## Ru2NiCu5 [C2/m], at 20 GPa
r2SCAN meta-GGA results
mean atomic volume: 11 Å^3/atom

## UPdSb$_{2}$ [P4/nmm]
HSE06 hybrid DFT results
calculated band gap E$_{g}$: 0.0 eV